Simulation summary

Formula; Space group; System; Theory; Remark; Surface energy per unit area [J/m2]
(112̄0)-oriented MgZnO₂ surface; P3m1; film 6.6 angstroms in thickness; rigid-ion Morse (force field); -; 1.27
D022 TaAl3; I4/mmm; (100) surface, 7.7 Å film; LDA; doubtful: it includes the strain energy of another functional's geometry; 2.25